Computed values

The silver interstitial in InAl7N8 in Cm, no. 8 (chemically ordered alloy) was studied in DFT-r2SCAN (remark: this charge state isn't settled), where its Bader charge of the Ag atom (defect charge +2) equals 0.28 e.
the intermediate in the aqueous cleavage of the Si-O bond of SiF3-OSi(OH)F2 (a cluster model of SiO2) by acid hydrolysis with H3O⁺ (3 further explicit waters, etchant at 1 mol/L, associative path; at this point: adduct) was studied in B3LYP-D4/C-PCM, where its Si-O distance (bond to the leaving group) equals 1.643 Å.
The model's 2 O atoms bonded to three Zn and one In in the amorphous In3GaZn2O8 in a stack of amorphous HfO2 on amorphous In3GaZn2O8 was studied in PBEsol on HSE06 geometries (remark: atoms' shifts narrowly missed their lab check; one small model of the interface), where its mean initial-state O 1s binding-energy shift (relative to the mean line inside the amorphous In3GaZn2O8) equals 0.48 eV, its lowest initial-state O 1s binding-energy shift (relative to the mean line inside the amorphous In3GaZn2O8) equals 0.40 eV and its highest initial-state O 1s binding-energy shift (relative to the mean line inside the amorphous In3GaZn2O8) equals 0.55 eV.
gaseous GaCl3(NH3) (name: amminetrichlorogallium) was studied in r2SCAN-D4//ωB97X-D3(BJ) (remark: not checked against measurements), where its vertical ionization energy equals 10.25 eV, its adiabatic ionization energy equals 10.00 eV, its vertical electron affinity equals 0.25 eV, its adiabatic electron affinity (the anion is in loosely held pieces) equals 0.97 eV and its anion vertical detachment energy (the anion is in loosely held pieces) equals 3.52 eV.